Crystal	Space group	System	Method	Result
N3 Ti2 Zr1	P-3m1, No. 164	-	DFT (PBEsol)	density of states within about 0.4 eV of the Fermi level 0.371 states/eV per atom
Co3 Fe1 Ni8	P-31m, No. 162	Ni-site Au (next to 3 Fe and 9 Ni), 1 in 24	r2SCAN+rVV10	density of states within about 0.4 eV of the Fermi level 0.929 states/eV per atom; spin polarisation near the Fermi level -67.50 %; largest spin moment on one atom 3.098 μB